LaScGa2 (Fm-3m) by r2SCAN => La 5d PDOS per atom integrated over occupied states 2.5, band center ε_5d − EF of occupied La states -2.49 eV, La 4f PDOS per atom integrated over occupied states 0.2, band center ε_4f − EF of occupied La states -1.08 eV, Sc 3d PDOS per atom integrated over occupied states 1.6, band center ε_3d − EF of occupied Sc states -1.43 eV